Calculated properties

Q: What does RPBE at r2SCAN's lattice give for the C interstitial in baddeleyite-type HfO2 (charge +2, C1 symmetry, local vibrational mode: the highest of 3) (remark: its lab check passed, but had no case like this)?
A: The harmonic wavenumber is 1246 cm-1.

Task: estimate the HSE06 + Boltzmann transport with a constant mean free path result for CrB4 (Immm) (r²SCAN geometry, a < b < c setting) (remark: the same calculation in r2SCAN missed its lab check; the lattice has imaginary phonons at 295 K in one or more functionals; so anisotropic that a polycrystal's value can lie far from the mean).
Answer: ordinary weak-field Hall coefficient at 295 K (negative if electron-like) (field along a) 17.9 ×10⁻¹⁰ m³/C, ordinary weak-field Hall coefficient at 295 K (negative if electron-like) (field along b) -0.889 ×10⁻¹⁰ m³/C, ordinary weak-field Hall coefficient at 295 K (negative if electron-like) (field along c) -43.5 ×10⁻¹⁰ m³/C and ordinary weak-field Hall coefficient at 295 K (negative if electron-like) (averaged over directions) -8.82 ×10⁻¹⁰ m³/C

Task: estimate the r2SCAN ΔSCF on r2SCAN+rVV10 geometries result for an F atom (bonded to C; one of 3 alike) of intact adsorbed CF3COOH on clean Ir(111) (at a coverage of 0.98/nm²) (remark: not checked against measurements).
Answer: core-level F 1s binding-energy shift (relative to F bonded to C in gaseous CF3COOH, after adding the adsorbate-free surface's work function) -2.13 eV, initial-state part of the F 1s shift (relative to F bonded to C in gaseous CF3COOH, after adding the adsorbate-free surface's work function) -0.13 eV and final-state (screening) part of the F 1s shift (relative to F bonded to C in gaseous CF3COOH, after adding the adsorbate-free surface's work function) -2.00 eV

Task: estimate the r2SCAN result for Mo-site Ta in amorphous MoN (mean value over the sites sampled) (remark: not checked against measurements; a learned potential made the glass).
Answer: substitution energy (against bulk Ta and bulk Mo) -1.18 eV

Q: What does RPBE give for a single Si adatom on θ-TaN(0001), with a full layer of NH in the places of the next N (remark: the same calculation in r2SCAN+rVV10 missed its lab check on barriers; an idealized termination)?
A: The hopping diffusion barrier in the easiest direction is 0.655 eV.

Q: What does r2SCAN+rVV10//rev-vdW-DF2 give for the reaction CHCHCHCHCHO* + O* → CHCHCHCHCO* + OH* on Co(0001) (remark: not checked against measurements)?
A: The reaction energy (each species adsorbed separately) is 0.17 eV.

Q: What does r2SCAN+rVV10 give for polar orthorhombic (Pca21) Hf0.5Zr0.5O2 with Ge on 6.25% of the cation sites ((001)-oriented film at +1% epitaxial strain, biaxial, one Hf15Zr15Ge2O64 special quasirandom structure, uniform switching through the Pbcm phase, oxygen ions passing through the cation planes)?
A: The mean travel of the anions relative to the cations is 0.811 Å and the effective charge of an anion over its travel is -2.06 e.

Task: estimate the r2SCAN+rVV10 result for CH3F on hydroxylated α-Al2O3(0001) with 15.3 bridging OH per nm² (coverage 0.73 × 10¹⁴ cm⁻², molecular state) (remark: not checked against measurements).
Answer: adsorption energy (negative if bound) -0.34 eV